DFT results

Calculations on orthorhombic Ba-Ir-Zn compound BaIrZn2 [Cmcm, no. 63] with r2SCAN yield a bulk modulus B_0 of 54 GPa. Calculations on tetragonal zinc beryllium telluride (ZnBeTe2) [I-42d, no. 122] with r²SCAN+rVV10 yield a bulk modulus B_0 of 57 GPa. Calculations on trigonal LaInTeO6 [P-31c, no. 163] with r2SCAN yield a bulk modulus B_0 of 133 GPa. With r2SCAN, we obtain for rock salt SnAs [Fm-3m, no. 225] a bulk modulus B_0 of 72 GPa.